Computed values

Calculations on ordered Au₂Te₀.₅Se₂.₅ (I4/m) with r2SCAN meta-GGA yield a volumetric mass density of 10.19 g/cc, an a-axis length of 8.723 angstrom, a lattice parameter c of 5.612 angstrom and a mean Au-site bond distance (CN = 6) of 2.756 angstrom.

With DFT (PBEsol), we obtain for Mg₂Hg₂S₃Se (C2/m) a volumetric mass density of 6.599 g/cc, a mean nearest-neighbour (NN) spacing of 2.662 angstrom, an a-axis length of 6.585 angstrom, a unit-cell parameter b of 3.789 angstrom, a lattice parameter c of 12.78 angstrom and a β angle of the conventional unit cell of 99.33 °.

Calculations on MnAs (P63/mmc) with DFT (PBEsol) yield a volumetric mass density of 7.294 g/cc, a mean nearest-neighbour (NN) spacing of 2.458 angstrom, an a-axis length of 3.573 angstrom, a lattice parameter c of 5.349 angstrom and a mean Mn-site bond distance (CN = 8) of 2.512 angstrom. As measured, it has a density of 6.17 g/cm³ (powder, 293 K) and a = 3.723 Å (NiAs type).

Calculations on CuScSe₂ (P3m1) with DFT (PBEsol) yield a volumetric mass density of 5.440 g/cc, a mean nearest-neighbour (NN) spacing of 2.449 angstrom, an a-axis length of 3.889 angstrom, a lattice parameter c of 6.211 angstrom and a mean Cu-site bond distance (CN = 4) of 2.383 angstrom. In the lab, CuScSe2 (trigonal, P-3) shows a density of 5.39 g/cm³ (X-ray).

With r2SCAN meta-GGA, we obtain for SrRuTeO₆ (P3̄1m) a volumetric mass density of 5.250 g/cc, a mean nearest-neighbour (NN) spacing of 2.039 angstrom, an a-axis length of 5.388 angstrom and a lattice parameter c of 10.38 angstrom.

With r2SCAN meta-GGA, we obtain for In3Al5As3Sb5 (R3m) a volumetric mass density of 4.700 g/cc, a mean nearest-neighbour (NN) spacing of 2.609 angstrom, an a-axis length of 4.341 angstrom, a lattice parameter c of 85.27 angstrom and a mean In-site bond distance (CN = 4) of 2.727 angstrom.

With r2SCAN meta-GGA, we obtain for Ba₄Hf₃TiO₁₁ (P4mm) a volumetric mass density of 7.647 g/cc, a mean nearest-neighbour (NN) spacing of 2.220 angstrom, an a-axis length of 5.833 angstrom, a lattice parameter c of 8.351 angstrom and an average distance from the Ba site to the atoms in its nearest-neighbour shell of 2.904 angstrom.

Calculations on W2Ir3Ni3 (P-6m2) with DFT (PBEsol) yield a volumetric mass density of 17.70 g/cc, a mean nearest-neighbour (NN) spacing of 2.610 angstrom, an a-axis length of 5.360 angstrom, a lattice parameter c of 4.224 angstrom and a mean Ni-site bond distance (CN = 12) of 2.646 angstrom.

Calculations on SrNi₂O₃ (Cmmm) with r2SCAN meta-GGA yield a volumetric mass density of 5.463 g/cc, a mean nearest-neighbour (NN) spacing of 1.981 angstrom, an a-axis length of 3.739 angstrom, a unit-cell parameter b of 11.46 angstrom, a lattice parameter c of 3.590 angstrom and a mean Ni-site bond distance (CN = 4) of 1.868 angstrom.

With r2SCAN meta-GGA, we obtain for Ag3BiSe4 (Pmn21) a volumetric mass density of 6.229 g/cc, a mean nearest-neighbour (NN) spacing of 2.624 angstrom, an a-axis length of 8.521 angstrom, a unit-cell parameter b of 7.486 angstrom, a lattice parameter c of 7.092 angstrom and a closest interatomic contact involving bismuth of 2.683 angstrom.

Calculations on NiGaF₆ (R3̄) ((101̄1)-layered antiferromagnetic order) with DFT (PBEsol) yield a volumetric mass density of 4.511 g/cc and a mean nearest-neighbour (NN) spacing of 1.846 angstrom.

With DFT (PBEsol), we obtain for AuSn (P4/mmm) a volumetric mass density of 12.37 g/cc, a mean nearest-neighbour (NN) spacing of 3.020 angstrom, an a-axis length of 3.527 angstrom, a lattice parameter c of 3.408 angstrom and a mean Sn-site bond distance (CN = 12) of 3.169 angstrom. Experiment gives AuSn (δ, NiAs type, P63/mmc) a density of 11.74 g/cm³.

With r2SCAN meta-GGA, we obtain for Cu2ZnGeSe4 (Pmn21) a volumetric mass density of 5.535 g/cc, a mean nearest-neighbour (NN) spacing of 2.399 angstrom, an a-axis length of 7.846 angstrom, a unit-cell parameter b of 6.834 angstrom, a lattice parameter c of 6.503 angstrom and a mean Ge-site bond distance (CN = 4) of 2.404 angstrom. Measurements on Cu2ZnGeSe4 (tetragonal) find a density of 5.54 g/cm³ (calculated from lattice parameters).

Calculations on Ba₂HgBi₂ (Ibam) with r2SCAN meta-GGA yield a volumetric mass density of 7.355 g/cc, a mean nearest-neighbour (NN) spacing of 3.202 angstrom, an a-axis length of 7.445 angstrom, a unit-cell parameter b of 14.67 angstrom, a lattice parameter c of 7.384 angstrom and a mean Hg-site bond distance (CN = 4) of 3.042 angstrom.

Calculations on Zr₂BiSb₃ (Fmm2) with r2SCAN meta-GGA yield a volumetric mass density of 8.381 g/cc, a mean nearest-neighbour (NN) spacing of 2.955 angstrom, an a-axis length of 6.278 angstrom, a unit-cell parameter b of 9.849 angstrom, a lattice parameter c of 9.698 angstrom and a mean Zr-site bond distance (CN = 10) of 3.083 angstrom.

With r2SCAN meta-GGA, we obtain for CrMo2Si2C5 (P3m1) a volumetric mass density of 5.261 g/cc, a mean nearest-neighbour (NN) spacing of 1.923 angstrom, an a-axis length of 3.163 angstrom, a lattice parameter c of 13.12 angstrom and a mean Cr-site bond distance (CN = 4) of 1.895 angstrom.